The reaction O-H* + HfCp(OMe)3 → O-Hf(OMe)3* + CpH (HfCp(OMe)3 = (cyclopentadienyl)trimethoxohafnium) at a full inhibitor layer of butanethiol (bound by BuSH + OH* → C4H9S* + H2O; 3.3 per nm²), less one molecule per cell, on amorphous HfO2 with 6.7 OH per nm² (1.19 nm² cell, gas at 10 Pa) was studied in transition-state theory on rev-vdW-DF2//r2SCAN+rVV10 (remark: not checked against measurements; one patch of a glass that a learned potential made; with estimated vibrations), where its log10 of the rate constant of the reaction from the adsorbed state in s⁻¹ (250 °C) equals -1.6.